DFT results

| Formula | Space group | Theory | Remark | Result |
|---|---|---|---|---|
| L-SbOF | - | r2SCAN+rVV10 | - | highest phonon frequency 685 cm-1; highest longitudinal phonon frequency at gamma 664 cm-1; mean phonon frequency 281 cm-1; Debye temperature of the mean phonon frequency 540 K; widest phonon gap 8 cm-1; zero point energy 52.3 meV/atom |
| ZrVF6 | Fm-3m | r2SCAN+U | - | highest phonon frequency 639 cm-1; highest longitudinal phonon frequency at gamma 639 cm-1; mean phonon frequency 274 cm-1; Debye temperature of the mean phonon frequency 525 K; widest phonon gap 156 cm-1; zero point energy 50.9 meV/atom |
| monoclinic CsSnCl3 | - | r2SCAN+rVV10 | - | highest phonon frequency 287 cm-1; highest longitudinal phonon frequency at gamma 287 cm-1; mean phonon frequency 111 cm-1; Debye temperature of the mean phonon frequency 214 K; widest phonon gap 0 cm-1; zero point energy 20.7 meV/atom |
| half-Heusler ScAuSn | F-43m | r2SCAN | may be too low, without LO-TO splitting | highest phonon frequency 245 cm-1 |
| tetragonal PdS | - | r2SCAN | may be too low, without LO-TO splitting | highest phonon frequency 387 cm-1 |
| Er2Mg2Ru | I4/mmm | r2SCAN | - | highest phonon frequency 237 cm-1; mean phonon frequency 140 cm-1; Debye temperature of the mean phonon frequency 268 K; widest phonon gap 0 cm-1; zero point energy 26.0 meV/atom; isochoric specific heat at 298 K 0.247 J/(g K) |
| Cr2HfS4 | C2/m | r2SCAN | - | highest phonon frequency 360 cm-1; mean phonon frequency 212 cm-1; Debye temperature of the mean phonon frequency 407 K; widest phonon gap 11 cm-1; zero point energy 39.4 meV/atom; isochoric specific heat at 298 K 0.386 J/(g K) |
| Sr6CaHf(BO3)6 | R-3 | r2SCAN | - | highest phonon frequency 1379 cm-1; highest longitudinal phonon frequency at gamma 1379 cm-1; mean phonon frequency 466 cm-1; Debye temperature of the mean phonon frequency 894 K; widest phonon gap 196 cm-1; zero point energy 86.6 meV/atom |
| Sr5As2OS | P4/mmm | r2SCAN+rVV10 | - | highest phonon frequency 498 cm-1; highest longitudinal phonon frequency at gamma 436 cm-1; mean phonon frequency 143 cm-1; Debye temperature of the mean phonon frequency 274 K; widest phonon gap 79 cm-1; zero point energy 26.5 meV/atom |
| Sc3GeSe2 | Immm | r2SCAN | - | highest phonon frequency 256 cm-1; mean phonon frequency 176 cm-1; Debye temperature of the mean phonon frequency 337 K; widest phonon gap 0 cm-1; zero point energy 32.7 meV/atom; isochoric specific heat at 298 K 0.384 J/(g K) |
| W2N | P6_3/mmc | r2SCAN | - | highest phonon frequency 609 cm-1; mean phonon frequency 285 cm-1; Debye temperature of the mean phonon frequency 547 K; widest phonon gap 215 cm-1; zero point energy 53.0 meV/atom; isochoric specific heat at 298 K 0.163 J/(g K) |
| Sr6HoSc(BO3)6 | R-3 | r2SCAN | - | highest phonon frequency 1361 cm-1; highest longitudinal phonon frequency at gamma 1355 cm-1; mean phonon frequency 469 cm-1; Debye temperature of the mean phonon frequency 900 K; widest phonon gap 248 cm-1; zero point energy 87.2 meV/atom |
| Cs2BaThS4 | P2/m | r2SCAN+rVV10 | - | highest phonon frequency 292 cm-1; highest longitudinal phonon frequency at gamma 292 cm-1; mean phonon frequency 135 cm-1; Debye temperature of the mean phonon frequency 260 K; widest phonon gap 18 cm-1; zero point energy 25.2 meV/atom |
| Ca2Ru3O8 | C2/m | r2SCAN | - | highest phonon frequency 665 cm-1; highest longitudinal phonon frequency at gamma 665 cm-1; mean phonon frequency 358 cm-1; Debye temperature of the mean phonon frequency 688 K; widest phonon gap 0 cm-1; zero point energy 66.7 meV/atom |
| hexagonal YGaO3 | P63cm | r2SCAN | - | highest phonon frequency 729 cm-1; highest longitudinal phonon frequency at gamma 729 cm-1; mean phonon frequency 348 cm-1; Debye temperature of the mean phonon frequency 668 K; widest phonon gap 8 cm-1; zero point energy 64.8 meV/atom |
| MnHfBr6 | P-31c | r2SCAN+U+rVV10 | - | highest phonon frequency 239 cm-1; mean phonon frequency 117 cm-1; Debye temperature of the mean phonon frequency 224 K; widest phonon gap 23 cm-1; zero point energy 21.8 meV/atom; isochoric specific heat at 298 K 0.271 J/(g K) |